First-principles data

We ran DD-PBE0 on HSE06 geometries on a La monovacancy next to Si replacing La in hexagonal La<sub>2</sub>O<sub>3</sub> (space group No. 164) (charge -1, spin 1/2, about C1 symmetry, nucleus: La with 7 O at 2.35 to 2.67 Å, 2.49 Å from the atom with the most spin, mean of 2 alike) (remark: this charge is never the stable one; the isotropic part lacks core polarization) and found that its ¹³⁹La isotropic hyperfine coupling constant is -29.3 MHz and its ¹³⁹La dipolar hyperfine term A<sub>dip</sub> (A∥ = A<sub>iso</sub> + 2A_dip) is 1.82 MHz.